{"formula": "dissociation of gaseous PbH into Pb and H atoms", "xc": "PBE0-D3(BJ)//ωB97X-D3(BJ)", "remark": "not checked against measurements; an atom's spin-orbit lowering may be too small", "bond dissociation energy at 0 K [eV]": 1.90}
{"formula": "clean RuAl(110)", "case": "reacted SiMe2Cl2 (split into C2H6Si (on Ru) and 2 × Cl (on Al and Ru)), coverage 1.00 per nm²", "xc": "r²SCAN on r²SCAN+rVV10 geometries", "remark": "other products may be lower", "work function with the adsorbate [eV]": 4.53}
{"formula": "ferroelectric orthorhombic HfO2", "case": "H_{i}–Al_{Hf} center, charge -2, C1 symmetry, local vibrational mode: the highest of 3", "xc": "r2SCAN", "harmonic wavenumber [cm-1]": 1570, "harmonic wavenumber (96-site cell, one k-point) [cm-1]": 1547, "harmonic wavenumber (D in place of the defect's H) [cm-1]": 1124}
{"formula": "bare (111)-oriented rhodium surface", "case": "surface Rh atom (bonded to 9 Rh, and to S of the adsorbate; 0.1 Å above the adsorbate-free surface's top heavy atom; one of 2 alike) beside intact adsorbed SO2, coverage 1.01 per nm²", "xc": "r²SCAN+rVV10", "shortest bond length Rh-Rh [Å]": 2.65, "longest bond length Rh-Rh [Å]": 2.75, "bond length Rh-S (to the adsorbate) [Å]": 2.22}
{"formula": "bare (110)-oriented tantalum surface", "case": "ordered monolayer of the thiol C12H26S (R-SH → RS* + ½ H2, R = dodecyl), 5.21 molecules per nm², 2 per cell", "xc": "rev-vdW-DF2", "number of gauche bonds in the tails [per cell]": 0, "mean number of bonds to the surface [per molecule]": 3.5, "mean bond length from the molecule's S to the surface's Ta [Å]": 2.59}
{"formula": "a Ga dangling bond (backed by three N) near the interface of SiO2 on the polar faces of Al0.25Ga0.75N", "case": "0.6 Å into the Al0.25Ga0.75N from interface 1, the metal face, (0001), of Al0.25Ga0.75N against SiO2, total charge 0, reaction: Ga• + HF → Ga-F + H", "xc": "r2SCAN", "remark": "one path at one site in one model; the released atom ends up bonded, not free; an end point may not be fully relaxed; a doubtful saddle; no saddle lies above both ends; more than one step, with one saddle converged; the path dips below its end; only H's modes are counted; not checked against measurements", "zero-point correction to the forward barrier (with hydrogen) [eV]": 0.000, "zero-point correction to the forward barrier (with deuterium) [eV]": 0.000, "zero-point correction to the reverse barrier (with hydrogen) [eV]": -0.005, "zero-point correction to the reverse barrier (with deuterium) [eV]": -0.004, "zero-point correction to the reaction energy (with hydrogen) [eV]": 0.005, "zero-point correction to the reaction energy (with deuterium) [eV]": 0.004}
{"formula": "4-atom platinum cluster on an unsupported MoS2 monolayer with one out of 16 upper-layer S atoms missing", "case": "lowest flat-lying form", "xc": "r²SCAN+rVV10", "remark": "the flat form isn't level", "shortest Pt-Pt distance within the cluster [Å]": 2.55, "shortest distance to a surface S atom [Å]": 2.27, "net Bader charge on the cluster [e]": -0.28, "net Hirshfeld spin moment on the cluster [μB]": 1.6, "adhesion energy against the free cluster frozen in this shape (positive if bound) [eV]": 7.01}
{"formula": "bare Ir(111)", "case": "Ir atom (bonded to 6 C, and to 3 Ir of the surface) of intact adsorbed (1,3-cyclohexadiene)(methylcyclopentadienyl)iridium, coverage 0.98 per nm²", "xc": "r²SCAN on r²SCAN+rVV10 geometries", "remark": "partly dissociated, with a bond stretched by over 18%", "Bader charge of Ir (ground state) [e]": 0.37, "Bader charge of Ir (with the core hole, counting its charge) [e]": 0.18, "adsorbate's gain of Bader electrons with the core hole (which overstates the charge transfer)": 1.01}
{"formula": "the gas-phase dissociative electron attachment e⁻ + NbFCl2 → NbFCl + Cl⁻", "xc": "ωB97M-V//ωB97X-D3(BJ)", "remark": "not checked against measurements", "thermochemical threshold energy at 0 K [eV]": 0.85}
{"formula": "titanium-doped tetragonal-phase ZrO2 (P42/nmc), doping level 6.25% of cation sites", "case": "clamped to the polar phase's (111) plane at -1% biaxial strain, in its own lowest orientation, one quasi-random Zr30Ti2O64 cell", "xc": "r2SCAN", "remark": "the same calculation in r2SCAN+rVV10 missed its lab check", "energy relative to the polar Pca21 film [meV per formula unit]": 13.7}
{"formula": "hydrogen incorporated at one Al lattice site 4.7 Å beneath the Al-terminated (001) surface of CuAl2 (θ)", "case": "H sits at the side of the vacancy, whose formation is included", "xc": "RPBE on rescaled rev-vdW-DF2 geometries", "remark": "the same calculation in rev-vdW-DF2 missed its lab check on pure metals", "substitution energy (H taken from gaseous ½ H2, Al returned to solid Al) [eV]": 1.41}
{"formula": "SiH3Cl on Si(100)-(2×1) with each dimer atom capped by a single H", "case": "coverage 0.85 per nm², intact", "xc": "ωB97M-V//r²SCAN+rVV10", "remark": "not checked against measurements", "adsorption energy (negative if bound) [eV]": -0.34}